Calculated properties

We ran HSE06 on Sc₄In₂O₉ (P3̄c1, no. 165) and found that its largest principal value of the lattice thermal conductivity tensor at 300 K (HSE06, phonon BTE) is 9.70 W/(m K).

When Bi2Se2Cl7 (P4/n) is calculated with r2SCAN+D4, at 0 K, by one route, the spontaneous polarization Ps is 0 μC/cm2.

When GeB₂Te (I4̄2d, no. 122) is calculated with DD-r2SCANH with spin-orbit coupling, the DD-r2SCANH minimum direct gap minus fundamental gap is 0.04 eV.

When GdZn₃P₃ (P6₃/mmc, no. 194) is calculated with r2SCAN, the V/N is 20 Å3/atom.

When Na₄Cu₂TiGeO₈ (P1̄, no. 2) is calculated with r2SCAN+U, with HSE06's ε∞, the max. Gamma-point phonon frequency (incl. LO/TO splitting) is 673 cm^-1 and the static birefringence Δn(0) is 1.88.

We ran r2SCAN on HfGa₂Al (P4/mmm, no. 123) and found that its net magnetic moment μ is 0.0 μB/atom.

When a (010) slab of TiV₁₁Ga₃Si (Cm, no. 8) is calculated with PBEsol, the specific surface energy is 2.5 J/m².

When the (310) surface of Ta3Sb (Pm-3n) is calculated with r2SCAN, the workfunction is 4.0 eV.